| formula | space group | theory | remark | shear sound speed (polycrystalline) [km/s] | elastic Debye temperature θD [K] |
|---|---|---|---|---|---|
| In2Ag2Se3S | Pc, no. 7 | MACE-MPA-0 (machine-learned potential) | - | 1.541 | 169.7 |
| Pd4CoFe | P4/mmm, no. 123 | DFT-PBEsol | - | 2.765 | 387.0 |
| BaMg2S3 | Immm | DFT-PBEsol | - | 3.056 | 358.2 |
| Ir2V | I41/amd, no. 141 | DFT-PBEsol | - | 3.142 | 436.1 |
| MnCdAl4O8 | F-43m | MACE-MPA-0 (machine-learned potential) | - | 3.847 | 585.4 |
| Au2Zr5HfN2 | I4/mmm, no. 139 | DFT-HSE06 | - | 3.076 | 393.7 |
| Mg2HfZr3In2 | Fmmm | PET-OMat-S (machine-learned potential) | - | 2.371 | 282.1 |
| Cu2AuPd2 | Cmcm, no. 63 | EAM (force field) | doubtful: it relaxed to a cell whose proportions differ from the given one's by over 8% | 1.773 | 246.4 |
| Pt2NiCo | P-1, no. 2 | EAM (force field) | - | 1.871 | 269.2 |
| Zn2CdMgSe2S2 | Cm, no. 8 | MACE-MPA-0 (machine-learned potential) | - | 2.198 | 253.5 |
| PdPt7Zn3 | Cm | PET-OMAD-S (machine-learned potential) | - | 1.782 | 245.6 |
| Na4H4Cl5F3 | Cm, no. 8 | PET-MAD-S 1.6+D3(BJ) (machine-learned potential) | - | 2.038 | 264.5 |
| Sr4SiGeO8 | F222, no. 22 | rigid-ion Morse (force field) | - | 2.469 | 326.1 |
| Ni10SiGe | P-1, no. 2 | SevenNet-l3i5 (machine-learned potential) | - | 2.671 | 402.9 |
| HgBeS2 | Pmn21, no. 31 | DFT-PBEsol | - | 2.306 | 288.2 |
| Pt12NbTa3 | Fmm2, no. 42 | PET-OMat-S (machine-learned potential) | - | 2.221 | 295.0 |
| V3CrFe10 | Amm2 | MACE-MPA-0 (machine-learned potential) | - | 3.424 | 495.4 |
| Cu4PtNiCo | C2/c, no. 15 | EAM (force field) | - | 2.314 | 342.0 |
| Al3GaP3Sb | Amm2 | GFN1-xTB (tight binding) | - | 3.106 | 365.9 |
| Mg4In2AsPN8 | Pm | DFT-PBEsol | - | 3.988 | 572.6 |
| Mo6SbAs | Pm-3, no. 200 | DFT-r2SCAN | - | 3.133 | 416.0 |
| Mo4AlTa3Nb8 | Pm-3m, no. 221 | PET-OMat-S (machine-learned potential) | - | 1.886 | 245.2 |
| Ti3Ta4HfSi4 | Amm2, no. 38 | MACE-MPA-0 (machine-learned potential) | - | 3.116 | 407.9 |
| SrCa3Rh2Ag2N2 | Fmmm | DFT-r2SCAN | - | 2.704 | 330.9 |
| Ga4Ni4Ru3FeMn4 | P-43m, no. 215 | DFT (LDA) | - | 2.914 | 427.7 |
| Co6Pd2FeNi | Amm2 | MACE-MPA-0 (machine-learned potential) | - | 2.499 | 363.7 |
| Au3RuIr4Ca4 | P2/m, no. 10 | DFT-r2SCAN | - | 2.109 | 264.5 |
| PbCa7O4Po4 | I-42m, no. 121 | PET-MAD-S 1.6 (machine-learned potential) | - | 1.668 | 192.8 |
| Re3UO12 | Im-3m, no. 229 | DFT-PBEsol | - | 3.618 | 496.3 |
| Cu2NiRh | C2/m, no. 12 | DFT-PBEsol | - | 2.816 | 413.9 |
| LiCsTeBr5Cl | P1, no. 1 | SevenNet-l3i5+D3(BJ) (machine-learned potential) | - | 1.164 | 116.7 |
| Cd4SeSTe2 | I-4, no. 82 | SevenNet-l3i5 (machine-learned potential) | - | 1.569 | 165.6 |